DFT results

Crystal & Space group & Method & Colour CIELAB (L*) & Colour CIELAB (a*) & Colour CIELAB (b*) & Colour CIELAB (C*) \\
\hline
Hf8Pd3Cu & P4/mmm & r2SCAN & 79 & 3 & 1 & 3 \\
Ru1 V8 & I4/mmm & r2SCAN & 81 & 0.00 & 4 & 4 \\
Cr3Si-type Mo3Os & - & r2SCAN & 85 & 2 & 1 & 2 \\
ordered Zr2In0.5Al0.5C & P-6m2 & r2SCAN & 74 & 1 & 0.00 & 1 \\
copper diselenide & P63/mmc & r2SCAN & 77 & -5 & 29 & 30 \\
Fe3Ni & P4/mmm & r2SCAN & 78 & 2 & -3 & 3 \\
Ba1 Ga2 Pt4 & P42/mnm & r2SCAN & 79 & 3 & 1 & 3 \\
La3Al2 & P4/mbm & r2SCAN & 80 & 1 & 0.00 & 1 \\
Cu2 In1 La2 Pd5 & P4/mbm & r2SCAN & 78 & 0.00 & 3 & 3 \\
Pt6 Y5 & Cmmm & r2SCAN & 75 & -4 & -2 & 4 \\
Au1 Ge1 La4 O1 & Cmcm & r2SCAN & 73 & 4 & 1 & 4 \\
Ba1 Ga4 Pd1 & Pmma & r2SCAN & 81 & -2 & -3 & 4 \\
Ba1 Bi2 O1 Sc2 & P4/mmm & r2SCAN+rVV10 & 67 & 0.00 & -2 & 2 \\
Ag5 La6 Ru1 & Cmmm & r2SCAN & 79 & -7 & 6 & 9 \\
Cr1 Mo4 Ta5 & P4/mmm & r2SCAN & 76 & 3 & -1 & 3 \\
Cu4ZnSi & Cmcm & r2SCAN & 85 & 4 & 2 & 4 \\
Ag3 La5 & P63/mcm & r2SCAN & 85 & 0.00 & 8 & 8 \\
Cr1 Mo3 V2 & Cmmm & r2SCAN & 82 & 0.00 & 3 & 3 \\
SrNbO3 & Imma & r2SCAN & 60 & 50 & 67 & 83 \\
Rh1 S6 Ta3 & P6322 & r2SCAN & 62 & 0.00 & -6 & 6 \\
Ge1 Ir1 Mg1 & Pnma & r2SCAN & 75 & 1 & 9 & 9 \\
ZrRh4Zn3 & P4/mmm & r2SCAN & 78 & -1 & 0.00 & 1 \\
B2 C1 Eu1 Ni2 & I4/mmm & r2SCAN & 76 & 1 & -3 & 3 \\
Cu4 Nb1 Ti1 & Immm & r2SCAN & 85 & -4 & 8 & 9 \\